{"compound": "bare SnO2(110) in the rutile structure", "system": "ordered monolayer of the phosphonic acid C4H11O3P (R-PO(OH)2 → RPO3H* + H*, R = butyl, H* on a surface anion), 1-molecule cell, 2.33 molecules/nm²", "method": "r2SCAN+rVV10 on rev-vdW-DF2 geometries", "remark": "not checked against measurements; sensitive to the slab's thickness; protons moved, so the layer isn't quite the equation's product", "reaction energy per molecule (from the uncoated surface and the gas, negative if favourable) [eV]": -4.53}
{"compound": "In-Ga-Zn oxide (amorphous, 2:3:1 metal atomic ratio)", "system": "O atom (bonded to 2 Ga and 1 Zn; to 3 Ga and 1 Zn without the defect; 2.84 Å from the defect) at interstitial H (charge -1; as a hydroxyl; nearest metals Ga at 2.3 Å, Zn at 2.5 Å, Zn at 2.8 Å, Ga at 2.9 Å and In at 2.9 Å)", "method": "r²SCAN", "remark": "not checked against measurements; a learned potential made the glass; it may ionize in a larger cell; metals trap two of the electrons, and in HSE06 such forms are almost never as stable as charge +1; without the cell's charged background, about 0.2 eV higher per unit of positive charge; with the core hole its sign may differ", "initial-state O 1s binding-energy shift (relative to its element's mean in the defect-free film) [eV]": 0.36, "initial-state O 1s binding-energy shift (relative to the same atom without the defect) [eV]": -0.34}
{"compound": "an O vacancy near the interface of amorphous Al2O3 on bixbyite In2O3(001)", "system": "4.0 Å into the amorphous Al2O3 from interface 1, at a site bonded to 3 Al", "method": "HISS", "remark": "one site in one model; includes a wider rearrangement of the stack; not converged with the cell's size; a lower structure may be missing; the same calculation in HSE06 missed its lab check", "effective correlation energy U (charge +1) [eV]": -1.12}
{"compound": "gas-phase abstraction Ru(EtCp)(dmpd) + F → Ru(CH3C(CH2)CHC(CH2)CH2)(EtCp) + HF", "system": "dmpd: 2,4-dimethylpentadienyl", "method": "PBE0-D3(BJ)//ωB97X-D3(BJ)", "remark": "the same calculation in ωB97M-V missed its lab check on activation energies", "activation enthalpy at 298 K (from separated reactants, doublet path) [kJ/mol]": -132.4}
{"compound": "bare Si0.5Ge0.5(100), with buckled dimers (p(2×2))", "system": "C atom (bonded to 2 H and 2 C; one of 2 alike) of intact adsorbed Ru(EtCp)2, coverage 0.82 per nm²", "method": "HSE06 ΔSCF on r2SCAN+rVV10 geometries", "remark": "its lab check passed, but had no case like this; one random arrangement of the alloy; partly dissociated, with a bond stretched by over 18%", "core-level C 1s binding energy (from the vacuum level of the adsorbate-free surface, calibrated to one measured line) [eV]": 290.07}
{"compound": "bare AlN(10-10)", "system": "band of the antisymmetric N-C stretch of CH3 bonded to N (mixed with the rock of CH3 bonded to N; the 3rd highest in wavenumber of 3 such; 2 modes per cell) at the reacting site after the step Hf(NMe2)4 → Hf(NMe2)3* + NMe2*, simulation cell of 0.9 nm²", "method": "rev-vdW-DF2", "remark": "not checked against measurements; the product may have lower forms", "infrared intensity (per cell, field normal to the surface) [km/mol]": 0.1}
{"compound": "hydrogen-terminated silicon (110) surface (one H per topmost atom) after uptake of 4.8 HF per square nanometer", "system": "recoil ejection of H from the surface, H bonded to 1 surface Si atom and 0.05 Å lower than the highest atom, initial velocity along the outward normal, 1.25 nm² supercell, T = 0 K", "method": "r²SCAN", "remark": "Bader's method divides the host's own bonds unreliably", "mean Bader charge of the Si bonded to it (before the kick) [e]": 1.91}
{"compound": "freestanding Hf0.5Zr0.5O2 membrane with (100) faces and 6 cation layers, derived from the antipolar orthorhombic Pbca polymorph", "system": "indices defined for lattice constants 10.0, 5.2, 5.1 Å, hafnium and zirconium occupying alternate planes, double-sided adsorption with 3 H2O per side in a 27 Å² cell", "method": "r2SCAN+rVV10", "remark": "this method missed its lab check; the bare film is only metastable", "energy change from the bare film (per H2O taken up, negative if favorable) [eV]": -1.513}